DFT results

1. Er₂FeIr₃ in P6₃/mmc: DFT (r2SCAN) average volume per atom 17.2 Å³ per atom
2. GeSe₃Si in C2/m: r²SCAN+D4 total magnetic moment per atom 0.00 μB per atom